DFT results

| formula | functional | remark | adsorption energy referenced to the isolated gas-phase atom (negative if bound) [eV] |
|---|---|---|---|
| a single In adatom on Cu(100) | r²SCAN+rVV10 | this method missed its lab check on metal adatoms | -3.124 |
| a single Co adatom on Ta(110) with Pd in a quarter of its top layer | r²SCAN+rVV10 | this method missed its lab check on metal adatoms; functionals disagree on its spin; the added element's arrangement is assumed | -4.355 |